DFT results

compound	system	theory	remark	log10 of the equilibrium fractional coverage by the intact molecule, ignoring reactions (250 °C)
clean TiN(100)	(1,3-cyclohexadiene)(p-cymene)ruthenium adsorbed on a full inhibitor layer of butanethiol (bound by BuSH → C4H9S* + ½ H2; 5.6 per nm²), lateral cell area 1.78 nm², under 10 Pa of gas	transition-state theory on optB88-vdW//r²SCAN+rVV10	not checked against measurements; its electronic state is in doubt; the reference layer relaxed to a lower form; with estimated vibrations	-8.6
a-SiO2 (4.1 OH/nm²)	hydridodimethylaluminium adsorbed on a full inhibitor layer of (dimethylamino)trimethylsilane (bound by SiMe3(NMe2) + H* → SiC3H9* + C2H7N; 2.8 per nm²), less one molecule per cell,, lateral cell area 1.45 nm², under 10 Pa of gas	transition-state theory on optB88-vdW//r²SCAN+rVV10	not checked against measurements; one patch of a glass that a learned potential made; the slab has a lower form; with estimated vibrations	-5.3
a-HfO2 (6.7 OH/nm²)	Hf(NO3)4 adsorbed on a full inhibitor layer of acetic acid (bound by AcOH + OH* → C2H3O2* + H2O; 6.7 per nm²), lateral cell area 1.19 nm², under 10 Pa of gas	transition-state theory on optB88-vdW//r²SCAN+rVV10	not checked against measurements; one patch of a glass that a learned potential made; with estimated vibrations	-0.1
clean Cu(111)	HfI4 adsorbed on a full inhibitor layer of butylphosphonic acid (bound by BuPO3H2 → PC4H10O3* + ½ H2; 5.4 per nm²), lateral cell area 1.48 nm², under 10 Pa of gas	transition-state theory on optB88-vdW//r²SCAN+rVV10	not checked against measurements; with estimated vibrations	-10.0